compound & space group & theory & volume [Å³/atom] \\
\hline
Pt$_4$Pd$_3$Ir & I4/mmm, no. 139 & r²SCAN & 15.0 \\
Ga$_3$Pt$_2$RhSc$_3$ & P$\bar{6}$2m, no. 189 & r²SCAN & 17.0 \\